Q: What does HSE06 give for triclinic Cs₂Al₂O(PO₄)₂ (P1̄)?
A: The formation energy per atom is -2.69 eV atom⁻¹.

Task: estimate the r²SCAN result for tetragonal Fe₂MnGa (I4/mmm).
Answer: formation energy per atom -0.05 eV atom⁻¹

Q: What does r²SCAN give for cubic Gd₃YO₆ (Ia3̄)?
A: The formation energy per atom is -3.77 eV atom⁻¹.

Task: estimate the r²SCAN result for Ba3Mn2O8 (R-3m).
Answer: formation energy per atom -2.56 eV atom⁻¹

Task: estimate the r²SCAN result for Hf2Co17 (R-3m).
Answer: formation energy per atom -0.07 eV atom⁻¹

Task: estimate the r²SCAN result for monoclinic CaZrSi₂O₇ (C2).
Answer: formation energy per atom -3.35 eV atom⁻¹

Task: estimate the r²SCAN+rVV10 result for monoclinic CrV₂Te₄ (Cm).
Answer: formation energy per atom -0.55 eV atom⁻¹

Task: estimate the r²SCAN result for Heusler Ni2MnSb (Fm-3m).
Answer: formation energy per atom -0.19 eV atom⁻¹